Simulation summary

Calculations on hexagonal RuZr₆Se₂ (P-62m, no. 189) with PET-OMat-S (machine-learned potential) yield an elastic constant C44 of 61.67 GPa, a maximum zone-centre vibrational frequency of the computational cell of 226.9 1/cm, a Hill-averaged Poisson ratio of 0.300, a longitudinal wave speed c_L in a polycrystal of 4.985 km/s, a S-wave velocity of the polycrystalline material of 2.664 km/s and an elastic Debye temperature θ_D of 326.2 K. With PBEsol+DMFT, we obtain for tetragonal RhCoBaGe₂ (I-4m2, no. 119) a largest screened d-shell local moment in the paramagnetic phase of 0.117 Bohr magnetons, a highest instantaneous on-site magnetic moment of the d electrons of 1.422 Bohr magnetons and a quasi-particle mass in units of the bare band mass of 1.194. Calculations on a neutral C interstitial in MgB2C2 (Pnnm) (60-atom cell) with DFT-HSE06 yield a calculated largest E_g near the Fermi energy of 0.795 eV, a calculated E_LUMO − E_HOMO of 0.544 eV, a net spin magnetisation per cell of 2 Bohr magnetons and a highest spin magnetic moment among all atomic sites of 0.241 Bohr magnetons. Calculations on the (100) surface of CdHg4Se3Te2 (Imm2) (8.9 Å film) with vdW-DF3-opt2 yield an electron affinity (EA) of 4.83 eV.